Computed values

| Crystal | Theory | Remark | Segregation energy referenced to the solute's lowest-energy site in bulk Ru (negative values favor segregation) [eV] |
|---|---|---|---|
| Ti diffusion along the (11$\bar{2}$2)[1$\bar{1}$00] symmetric tilt grain boundary in hcp Ru | r2SCAN meta-GGA | this method missed its lab check | -0.28 |